{"compound": "tetragonal LaIr2Si", "space_group": "I41/amd, #141", "method": "r²SCAN", "DOS at the Fermi level [per eV per atom]": 0.33}
{"compound": "tetragonal Y3AuZn2", "space_group": "P4/mmm, #123", "method": "r²SCAN", "DOS at EF with SOC [per eV per atom]": 0.69}
{"compound": "tetragonal TbNiB4", "space_group": "I4/mmm, #139", "method": "r²SCAN", "DOS at the Fermi level [per eV per atom]": 0.28}
{"compound": "perovskite-type EuRh3B", "method": "r²SCAN", "local magnetic moment on Eu [μB]": 6.50, "local magnetic moment on Rh [μB]": -0.38, "local magnetic moment on B [μB]": 0.04}
{"compound": "tetragonal La2Ru4Ge3P", "space_group": "P4mm, #99", "method": "r²SCAN", "interband ε2 at 0.5 eV": 27, "interband ε2 at 0.75 eV": 27, "interband ε2 at 1 eV": 20, "interband ε2 at 1.25 eV": 14, "interband ε2 at 1.5 eV": 14, "interband ε2 at 2 eV": 15}
{"compound": "monoclinic AgCuTiTe3", "space_group": "C2/m, #12", "method": "r2SCAN+rVV10", "second-order elastic constant C44 [GPa]": 33.1, "second-order elastic constant C55 [GPa]": 22.8, "second-order elastic constant C66 [GPa]": 11.1, "second-order elastic constant C15 [GPa]": 10.2, "second-order elastic constant C25 [GPa]": 8.1, "second-order elastic constant C35 [GPa]": 8.2}
{"compound": "orthorhombic Cu2HgSnTe2Se2", "space_group": "Fmm2, #42", "method": "r2SCAN+rVV10", "Vzz(Te) [×10²¹ V/m²]": 35.7, "EFG asymmetry (Te)": 0.89, "Vzz(Se) [×10²¹ V/m²]": 21.8, "EFG asymmetry (Se)": 0.36}
{"compound": "SrCa4Te5", "space_group": "I4/mmm", "method": "r2SCAN+rVV10", "average Sr Bader charge [e]": 1.45, "average Ca Bader charge [e]": 1.49, "average Te Bader charge [e]": -1.48}
{"compound": "La8SnBi3Te4", "space_group": "R-3m", "method": "r2SCAN+rVV10", "mean atomic volume [Å^3/atom]": 35.1}
{"compound": "NaH2F3", "space_group": "Pnma", "method": "r²SCAN", "computed band-gap energy [eV]": 8.18}
{"compound": "monoclinic Ca2CuTeO6", "space_group": "P21/c, #14", "method": "HSE", "largest magnitude of the magnetisation integrated over one Cu-centred atomic sphere [μB]": 0.77}
{"compound": "hexagonal Ca3Pd2Ag3", "space_group": "P-62m, #189", "method": "r²SCAN", "Re εr at 633 nm wavelength": -3.9, "optical dielectric constant (imaginary part, 633 nm)": 11}